DFT results

* a-HfO2/a-In2O3 interface with a nearby oxygen vacancy, 6.5 Å into the amorphous In2O3 from interface 2, total charge 0, reaction: the O vacancy + H2 → 2 H on its cations: RPBE (remark: one path at one site in one model; not checked against measurements) EIS relative to neutral site + H2(g) 1.44 eV, saddle-point energy relative to the neutral site and H2 at infinite separation 2.03 eV, final-state energy relative to the isolated neutral site and gas-phase H2 1.54 eV
* a regular Al-O bond near the interface of amorphous Al2O3 on amorphous InGaZnO4, 0.1 Å into the amorphous InGaZnO4 from interface 1, total charge 0, reaction: Al-O + H2 → Al-H + H-O: DFT-HSE06 (remark: one path at one site in one model; the bonds that change differ from those named; not checked against measurements) EIS relative to neutral site + H2(g) 0.60 eV, final-state energy relative to the isolated neutral site and gas-phase H2 2.19 eV
* regular Ge-Ge bond near the GeO2/Ge(001) interface, 1.1 Å into the Ge from interface 1, total charge 0, reaction: Ge-Ge + H2 → Ge-H + H-Ge: RPBE (remark: one path at one site in one model; the reactants have a lower arrangement; not checked against measurements) EIS relative to neutral site + H2(g) 1.05 eV
* a regular Hf-O bond near the interface of amorphous HfO2 on amorphous InGa3Zn2O8, 1.6 Å into the amorphous HfO2 from interface 2, total charge 0, reaction: Hf-O + H2 → Hf-H + H-O: DFT-r2SCAN (remark: one path at one site in one model; not checked against measurements) EIS relative to neutral site + H2(g) 0.65 eV, saddle-point energy relative to the neutral site and H2 at infinite separation 1.54 eV, final-state energy relative to the isolated neutral site and gas-phase H2 1.23 eV
* an O vacancy near the interface of amorphous Al2O3 on amorphous InGa3Zn2O8, 1.1 Å into the amorphous InGa3Zn2O8 from interface 1, total charge 0, reaction: the O vacancy + H2 → 2 H on its cations: DFT-HSE06 (remark: one path at one site in one model; not checked against measurements) EIS relative to neutral site + H2(g) 0.48 eV, saddle-point energy relative to the neutral site and H2 at infinite separation 1.16 eV, final-state energy relative to the isolated neutral site and gas-phase H2 -0.50 eV
* a-Al2O3/a-In3GaZn2O8 interface with a nearby oxygen vacancy, 1.7 Å into the amorphous In3GaZn2O8 from interface 2, total charge 0, reaction: the O vacancy + H2 → 2 H on its cations: HISS (remark: one path at one site in one model; an end point may not be fully relaxed; not checked against measurements) EIS relative to neutral site + H2(g) 0.56 eV, saddle-point energy relative to the neutral site and H2 at infinite separation 1.59 eV, final-state energy relative to the isolated neutral site and gas-phase H2 0.32 eV
* a-SiO2/a-InGaZnO4 interface with a nearby oxygen vacancy, 2.2 Å into the amorphous InGaZnO4 from interface 2, total charge 0, reaction: the O vacancy + H2 → 2 H on its cations: DFT-r2SCAN (remark: one path at one site in one model; an end point may not be fully relaxed; not checked against measurements) EIS relative to neutral site + H2(g) 0.61 eV, saddle-point energy relative to the neutral site and H2 at infinite separation 1.47 eV
* normal Al-O bond near the interface of amorphous Al2O3 on bixbyite In2O3(001), 2.0 Å into the amorphous Al2O3 from interface 2, total charge 0, reaction: Al-O + H2 → Al-H + H-O: r2SCAN+rVV10 (remark: one path at one site in one model; may include a change elsewhere in the stack; an end point may not be fully relaxed; the path dips below its start; not checked against measurements) EIS relative to neutral site + H2(g) 2.02 eV
* regular Al-Sn bond near the interface of amorphous Al2O3 on SnO(001), 0.7 Å into the SnO from interface 1, total charge 0, reaction: Al-Sn + H2 → Al-H + H-Sn: RPBE (remark: one path at one site in one model; the reactants have a lower arrangement; not checked against measurements) EIS relative to neutral site + H2(g) 0.30 eV
* O vacancy close to the o-HfO2(100)/a-SiO2 heterointerface, 0.7 Å into the orthorhombic HfO2 from interface 1, total charge 0, reaction: among the atoms of the O vacancy + H2, a step that breaks O-Si and forms Hf-O and Hf-H: DFT-HSE06 (remark: one path at one site in one model; the start was held apart, and is no minimum; not checked against measurements) EIS relative to neutral site + H2(g) -0.18 eV
* regular Si-O bond near the interface of SiO2 on Si0.5Ge0.5(001) strained to Si, 0.6 Å into the Si0.5Ge0.5 from interface 1, total charge 0, reaction: Si-O + H2 → Si-H + H-O: HISS (remark: one path at one site in one model; the reactants have a lower arrangement; not checked against measurements) EIS relative to neutral site + H2(g) 0.28 eV
* a regular Hf-O bond near the interface of orthorhombic Hf0.5Zr0.5O2(100) on amorphous SiO2, 0.2 Å into the orthorhombic Hf0.5Zr0.5O2 from interface 1, total charge 0, reaction: Hf-O + H2 → Hf-H + H-O: RPBE (remark: one path at one site in one model; not checked against measurements) EIS relative to neutral site + H2(g) 0.10 eV, saddle-point energy relative to the neutral site and H2 at infinite separation 2.68 eV, final-state energy relative to the isolated neutral site and gas-phase H2 0.49 eV
* a-ZrO2/a-SiO2 interface with a nearby oxygen vacancy, 0.3 Å into the amorphous ZrO2 from interface 1, total charge 0, reaction: the O vacancy + H2 → 2 H on its cations: DFT-r2SCAN (remark: one path at one site in one model; the H2 is bound to the site; may include a change elsewhere in the stack; the reactants have a lower arrangement; not checked against measurements) EIS relative to neutral site + H2(g) 0.46 eV
* regular Si–O bond near the interface between amorphous SiO2 and amorphous La2O3 on top of it, 2.7 Å into the amorphous SiO2 from interface 1, total charge 0, reaction: Si-O + H2 → Si-H + H-O: DFT-r2SCAN (remark: one path at one site in one model; may include a change elsewhere in the stack; not checked against measurements) EIS relative to neutral site + H2(g) 0.45 eV, saddle-point energy relative to the neutral site and H2 at infinite separation 2.32 eV, final-state energy relative to the isolated neutral site and gas-phase H2 0.56 eV
* a-HfO2/a-InGaZn4O7 interface with a nearby oxygen vacancy, 0.9 Å into the amorphous InGaZn4O7 from interface 2, total charge 0, reaction: the O vacancy + H2 → 2 H on its cations: r2SCAN+rVV10 (remark: one path at one site in one model; not checked against measurements) EIS relative to neutral site + H2(g) 0.53 eV, final-state energy relative to the isolated neutral site and gas-phase H2 0.19 eV
* O vacancy close to the Si(001)/Si4O5N2 interface, 0.3 Å into the amorphous Si4O5N2 from interface 1, total charge 0, reaction: Si-Si + H2 → Si-H + H-Si: RPBE (remark: one path at one site in one model; not checked against measurements) EIS relative to neutral site + H2(g) 0.86 eV, saddle-point energy relative to the neutral site and H2 at infinite separation 2.34 eV, final-state energy relative to the isolated neutral site and gas-phase H2 0.27 eV